First-principles data

[SevenNet-l3i5 (machine-learned potential)] monoclinic La₃LuO₆ (Pm): ΔE_f = -3.5 eV per atom
[DFT (PBE)] cubic PtCoSi (F4̄3m): ΔE_f = -0.1 eV per atom
[PET-OMAD-S (machine-learned potential)] trigonal Ge₅SSe₉ (P3m1) (remark: doubtful: it includes the strain energy of another functional's geometry): ΔE_f = -0.2 eV per atom
[RPBE] rhombohedral AuCuSn₂ (R3): ΔE_f = 0.0 eV per atom
[DFT (PBEsol)] tetragonal LaYAl₂O₆ (I4̄2m): ΔE_f = -3.4 eV per atom
[DFT (PBEsol)] monoclinic LiCuCo₂O₄ (C2/m): ΔE_f = -1.2 eV per atom
[PET-OMAD-S (machine-learned potential)] tetragonal Nb₂S₅ (I4/mmm): ΔE_f = -0.5 eV per atom
[r²SCAN+rVV10] orthorhombic CdZn₅O₆ (Amm2) (remark: doubtful: it includes the strain energy of another functional's geometry): ΔE_f = -1.3 eV per atom